Computed values

F diffusion into the Si/Ti-terminated TiSi(210) surface, axes b < c < a, 1.0 F atoms/nm², from its most stable site up to 2.15 Å deep to that 2.15 to 4.3 Å deep; rev-vdW-DF2 + harmonic transition-state theory (remark: not checked against measurements; a host atom moved far off its site; the saddle leads to a state with a displaced host atom); log₁₀ rate constant (s⁻¹) at 200 °C: 0.7; log₁₀ rate constant (s⁻¹) at 300 °C: 2.8; log₁₀ rate constant (s⁻¹) at 400 °C: 4.2
B diffusion into the Ru(10$\bar{1}$1) surface, 1.5 B atoms per nm², from the lowest-energy adsorption site to the lowest-energy subsurface site at depth ≤ 2.15 Å; rev-vdW-DF2 + harmonic transition-state theory (remark: not checked against measurements); log₁₀ rate constant (s⁻¹) at 200 °C: -6.6; log₁₀ rate constant (s⁻¹) at 300 °C: -3.1; log₁₀ rate constant (s⁻¹) at 400 °C: -0.7
F diffusion into the Si/Ti-terminated Ti$_5$Si$_3$(0001) surface, most weakly bound atom of a 10.4 atoms/nm² F adlayer (5 per cell), the rest remaining adsorbed, from its most stable subsurface site within 2.15 Å of the surface to its most stable site at a depth of 2.15–4.3 Å; BEEF-vdW + harmonic transition-state theory on rescaled rev-vdW-DF2 geometries and vibrations (remark: not checked against measurements); log₁₀ rate constant (s⁻¹) at 200 °C: -2.7; log₁₀ rate constant (s⁻¹) at 300 °C: -0.1; log₁₀ rate constant (s⁻¹) at 400 °C: 1.8
vitreous LaAlO$_3$, reaction Al-O + H2 → Al-H + H-O of one molecule with one Al-O bond, for one 1.76 Å Al–O bond chosen for a low-energy transition state, attacked Al bonded to 4 O, leaving O bonded to 1 Al and 3 La at 84°, 123° and 131° to that bond; transition-state theory on r²SCAN+rVV10 (remark: not checked against measurements; a learned potential made the glass; other bonds change too; may be several orders of magnitude too high; the search is unsure in glasses with a metal; includes the molecule's move from another atom, where it may react more easily; the attacked bond doesn't fully break; a higher saddle may lie on the way; no tunnelling or back reaction); log10 of the reaction rate constant k in s⁻¹ at 25 °C, starting from the molecular precursor state beside the bond: -1.0
P diffusion into the Mo(110) surface, 1.8 P atoms per nm², from the lowest-energy adsorption site to the lowest-energy subsurface site at depth ≤ 2.15 Å; RPBE + harmonic transition-state theory on rescaled rev-vdW-DF2 geometries and vibrations (remark: not checked against measurements; the saddle leads to a state with a displaced host atom); log₁₀ rate constant (s⁻¹) at 200 °C: -55.3; log₁₀ rate constant (s⁻¹) at 300 °C: -43.5; log₁₀ rate constant (s⁻¹) at 400 °C: -35.2
F diffusion into the stepped Rh(211) surface, 1.4 F atoms per nm², from the lowest-energy adsorption site to the lowest-energy subsurface site at depth ≤ 2.15 Å; r²SCAN+rVV10 + harmonic transition-state theory on rescaled rev-vdW-DF2 geometries and vibrations (remark: not checked against measurements; the slab may have a lower magnetic state; the saddle leads to a state with a displaced host atom); log₁₀ rate constant (s⁻¹) at 200 °C: -33.1; log₁₀ rate constant (s⁻¹) at 300 °C: -25.2; log₁₀ rate constant (s⁻¹) at 400 °C: -19.6
inward diffusion of N at the Si/Ti-terminated C54-TiSi$_2$(131) surface, Miller indices for a < b < c, nitrogen at 1.4 atoms/nm², surface-to-subsurface, from the lowest-energy surface site to the lowest-energy site 0–2.15 Å deep; BEEF-vdW + harmonic transition-state theory on rescaled rev-vdW-DF2 geometries and vibrations (remark: not checked against measurements); log₁₀ rate constant (s⁻¹) at 200 °C: -2.6; log₁₀ rate constant (s⁻¹) at 300 °C: 0.3; log₁₀ rate constant (s⁻¹) at 400 °C: 2.3
O diffusion into the stepped Ir(211) surface, most weakly bound atom of a 15.1 atoms/nm² O adlayer (11 per cell), the rest remaining adsorbed, from its most stable subsurface site within 2.15 Å of the surface to its most stable site at a depth of 2.15–4.3 Å; RPBE + harmonic transition-state theory on rescaled rev-vdW-DF2 geometries and vibrations (remark: not checked against measurements); log₁₀ rate constant (s⁻¹) at 200 °C: -25.6; log₁₀ rate constant (s⁻¹) at 300 °C: -18.8; log₁₀ rate constant (s⁻¹) at 400 °C: -14.0
vitreous GeSe, reaction Ge-Ge + CH3OH → Ge-OCH3 + H-Ge of one molecule with one Ge-Ge bond, selected typical bond: 2.47 Å, target Ge coordination: 2 Se and 2 Ge, leaving Ge coordination: 2 Se and 2 Ge, angles to the bond at the leaving atom: 91°, 102°, 151°; transition-state theory on r²SCAN+rVV10 (remark: not checked against measurements; a learned potential made the glass; may be several orders of magnitude too high; no tunnelling or back reaction); log10 of the reaction rate constant k in s⁻¹ at 25 °C, starting from the molecular precursor state beside the bond: -31.4; log₁₀ k$_{eff}$ (effective rate per bond in s⁻¹, equilibrium with 1 bar gas, 25 °C): -31.4
amorphous SiOₓ with x = 1.5 (modelled as Si44O66), reaction Si-O + NH3 → Si-NH2 + H-O of one molecule with one Si-O bond, at one 1.62 Å bond picked as typical, with the attacked Si bonded to 3 O and 1 Si, and the leaving O to 2 Si at an angle of 150° to the bond; transition-state theory on r²SCAN+rVV10 (remark: not checked against measurements; the glass is a bond-switching model; may be several orders of magnitude too high; no tunnelling or back reaction); log10 of the reaction rate constant k in s⁻¹ at 25 °C, starting from the molecular precursor state beside the bond: -29.2; log₁₀ k$_{eff}$ (effective rate per bond in s⁻¹, equilibrium with 1 bar gas, 25 °C): -29.2
outward diffusion of O at the Al/Ru-terminated RuAl(110) surface, the most weakly bound atom of an adsorbed layer of 10.5 O atoms/nm² (8 per cell), with the others left on the surface, from its most stable site 2.15 to 4.3 Å deep to that up to 2.15 Å deep; BEEF-vdW + harmonic transition-state theory on rescaled rev-vdW-DF2 geometries and vibrations (remark: not checked against measurements); log₁₀ rate constant (s⁻¹) at 200 °C: 3.2; log₁₀ rate constant (s⁻¹) at 300 °C: 4.9; log₁₀ rate constant (s⁻¹) at 400 °C: 6.1
vitreous CaMgSi$_2$O$_6$, reaction Ca-O + H2 → Ca-H + H-O of one molecule with one Ca-O bond, calcium–oxygen bond of 2.36 Å taken as representative, attacked calcium with 6 O neighbours, leaving oxygen bonded to 1 Si, 1 Mg and 1 Ca at 104° and 129° to the bond; transition-state theory on r²SCAN+rVV10 (remark: not checked against measurements; a learned potential made the glass; the search is unsure in glasses with a metal; the attacked bond doesn't fully break; no tunnelling or back reaction); log10 of the reaction rate constant k in s⁻¹ at 400 °C, starting from the molecular precursor state beside the bond: -7.0; log₁₀ k$_{eff}$ (effective rate per bond in s⁻¹, equilibrium with 1 bar gas, 400 °C): -13.4; log10 of the reaction rate constant k in s⁻¹ at 900 °C, starting from the molecular precursor state beside the bond: 1.0; log₁₀ k$_{eff}$ (effective rate per bond in s⁻¹, equilibrium with 1 bar gas, 900 °C): -5.0